Calculated properties

clean α-quartz SiO$_{2}$(0001) terminated with Si–O–Si bridges, reaction SiH(NMe2)3 → SiH(NMe2)2* + NMe2* (dissociative adsorption), simulation cell of area 1.44 nm² / r2SCAN+rVV10 (remark: charges from the smooth valence density) / total Bader charge of the incoming gas-phase atoms at the transition state 0.17 e